PBEsol on HSE06 geometries run on monoclinic hafnium(IV) oxide in P21/c, Li-N pair (Li_i–N_O), charge -1, spin 1/2, on the O site with 4 Hf at a mean 2.20 Å, about C1 symmetry, nucleus: O with 1 Li at 2.03 Å and 4 Hf at 2.14 to 2.30 Å, 3.93 Å from the atom with the most spin (remark: this charge is never the stable one) finished: isotropic ¹⁷O hyperfine coupling a = -4.38 MHz, axial ¹⁷O hyperfine coupling b (A∥ = a + 2b) = -3.58 MHz, quadrupole coupling eQVzz/h of ¹⁷O = 0.96 MHz, net spin on the atom (in its Voronoi cell) = 0.030 electrons
r2SCAN on HSE06 geometries run on beta-gallium sesquioxide, Ti-C pair (TiGa–CO), charge 0, spin 1/2, on the Ga site with 6 O at a mean 2.00 Å and the O site with 3 Ga at a mean 1.87 Å, about Cs symmetry, nucleus: O with 3 Ga at 1.84 to 1.96 Å, 3.02 Å from the atom with the most spin (remark: this charge is never the stable one; in a test radical the isotropic part was over 25% off the all-electron value) finished: isotropic ¹⁷O hyperfine coupling a = -9.66 MHz, axial ¹⁷O hyperfine coupling b (A∥ = a + 2b) = -4.41 MHz
r2SCAN on HSE06 geometries run on hexagonal germanium(IV) oxide, Si-Hf pair (SiGe–HfGe), charge +1, spin 1/2, about C1 symmetry, nucleus: O with 1 Ge at 1.74 Å and 1 Hf at 1.91 Å, 3.1 Å from the atom with the most spin (remark: HSE06, which gave the structure, may spread the hole too far; in a test radical the isotropic part was over 25% off the all-electron value) finished: isotropic ¹⁷O hyperfine coupling a = -8.89 MHz, axial ¹⁷O hyperfine coupling b (A∥ = a + 2b) = -11.4 MHz
HSE06 run on ordered Hf0.5Zr0.5O2 in Pc, La-C pair (LaZr–CO), polar orthorhombic phase, Hf and Zr in alternate (001) planes, charge 0, spin 1/2, on the O site with 1 Hf and 2 Zr at a mean 2.11 Å, about C1 symmetry, nucleus: O with 2 Hf at 2.05 to 2.15 Å and 1 Zr at 2.14 Å, 2.86 Å from the atom with the most spin finished: isotropic ¹⁷O hyperfine coupling a = -9.81 MHz, axial ¹⁷O hyperfine coupling b (A∥ = a + 2b) = -3.07 MHz, quadrupole coupling eQVzz/h of ¹⁷O = 2.16 MHz, field-gradient asymmetry η = 0.23, net spin on the atom (in its Voronoi cell) = 0.022 electrons, net s spin on the atom (in its PAW sphere) = 0.001 electrons
PBEsol on HSE06 geometries run on bixbyite yttrium sesquioxide, vacancy-Si pair (VO–SiY), charge 0, spin 1/2, on the Y site with 6 O at a mean 2.28 Å, about C1 symmetry, nucleus: O with 1 Si at 1.69 Å and 3 Y at 2.42 to 2.47 Å, 1.69 Å from the atom with the most spin (remark: this charge is never the stable one) finished: isotropic ¹⁷O hyperfine coupling a = -0.93 MHz, axial ¹⁷O hyperfine coupling b (A∥ = a + 2b) = -6.68 MHz, quadrupole coupling eQVzz/h of ¹⁷O = -2.37 MHz, net spin on the atom (in its Voronoi cell) = 0.046 electrons
DD-PBE0 on HSE06 geometries run on monoclinic zirconium(IV) oxide, Tc on the Zr site (TcZr), charge +1, spin 1, about C1 symmetry, nucleus: O with 1 Tc at 2.00 Å and 2 Zr at 2.10 to 2.11 Å, 2.0 Å from the atom with the most spin finished: isotropic ¹⁷O hyperfine coupling a = -2.47 MHz, axial ¹⁷O hyperfine coupling b (A∥ = a + 2b) = -2.86 MHz, quadrupole coupling eQVzz/h of ¹⁷O = -4.07 MHz, net spin on the atom (in its Voronoi cell) = 0.036 electrons
DD-PBE0 on HSE06 geometries run on theta-aluminum(III) oxide, Ga-F pair (GaAl–FO), charge 0, spin 1/2, on the Al site with 4 O at a mean 1.77 Å and the O site with 3 Al at a mean 1.83 Å, about Cs symmetry, nucleus: O with 3 Al at 1.73 to 1.88 Å, 4.11 Å from the atom with the most spin (remark: this charge is never the stable one) finished: isotropic ¹⁷O hyperfine coupling a = -9.06 MHz, axial ¹⁷O hyperfine coupling b (A∥ = a + 2b) = -0.66 MHz, quadrupole coupling eQVzz/h of ¹⁷O = 2.66 MHz, net spin on the atom (in its Voronoi cell) = 0.004 electrons
r2SCAN on HSE06 geometries run on MgO (magnesium monoxide), vacancy-Na pair (VMg–NaMg), charge 0, spin 3/2, about Cs symmetry, nucleus: O with 6 Mg at 2.09 to 2.16 Å, 2.77 Å from the atom with the most spin (remark: in a test radical the isotropic part was over 25% off the all-electron value) finished: isotropic ¹⁷O hyperfine coupling a = -4.53 MHz, axial ¹⁷O hyperfine coupling b (A∥ = a + 2b) = -4.88 MHz
PBEsol on HSE06 geometries run on antiferrodistortive strontium titanium trioxide, Zn on the Ti site (ZnTi), charge -1, spin 1/2, about C1 symmetry, nucleus: O with 1 Ti at 1.82 Å, 1 Zn at 2.05 Å and 4 Sr at 2.68 to 2.84 Å, 2.93 Å from the atom with the most spin, mean of 2 alike (remark: this charge is never the stable one; some of the distortion may be the host's own) finished: isotropic ¹⁷O hyperfine coupling a = -3.89 MHz, axial ¹⁷O hyperfine coupling b (A∥ = a + 2b) = -2.95 MHz, quadrupole coupling eQVzz/h of ¹⁷O = -1.08 MHz, net spin on the atom (in its Voronoi cell) = 0.018 electrons
PBEsol on HSE06 geometries run on quartz (silicon(IV) oxide) in P3221, Cu-S pair (Cu_i–S_O), charge 0, spin 1/2, about C1 symmetry, nucleus: O with 2 Si at 1.62 Å, 3.21 Å from the atom with the most spin (remark: this charge is never the stable one) finished: isotropic ¹⁷O hyperfine coupling a = -12.4 MHz, axial ¹⁷O hyperfine coupling b (A∥ = a + 2b) = -0.76 MHz, quadrupole coupling eQVzz/h of ¹⁷O = -4.87 MHz, net spin on the atom (in its Voronoi cell) = 0.015 electrons